| crystal | symmetry | case | theory | remark | A$_{iso}$(⁸⁹Y) [MHz] | anisotropic ⁸⁹Y hyperfine parameter b (A∥ = a + 2b) [MHz] |
|---|---|---|---|---|---|---|
| cubic Y2O3 | Ia-3 | vacancy of O next to a vacancy of Y, charge 0, spin 1/2, on the Y site with 6 O at a mean 2.28 Å, about C1 symmetry, nucleus: Y with 6 O at 2.21 to 2.36 Å, 2.34 Å from the atom with the most spin | HSE06 hybrid DFT | this charge is never the stable one; the isotropic part lacks core polarization | 6.26 | 0.17 |